SrPt₆Ga₄ [P6̄m2, No. 187] was studied in r2SCAN, where its ε1 at 633 nm equals -2.1 and its Im(ε) at 633 nm equals 20.
Mg₃Sn₅ [Cmmm, No. 65] was studied in r2SCAN, where its ε1 at 633 nm equals -31 and its Im(ε) at 633 nm equals 21.
Within r2SCAN, B2 TiPt [Pm-3m] is found to have an ε1 at 633 nm of -2.9 and an Im(ε) at 633 nm of 5.1.
Within r2SCAN, MgZn₅ [Cmmm, No. 65] is found to have an ε1 at 633 nm of -32 and an Im(ε) at 633 nm of 11.